Simulation summary

KSn(SO$_{4}$)F (P$\bar{1}$) | PBE0 | heat of formation: -1.84 eV per atom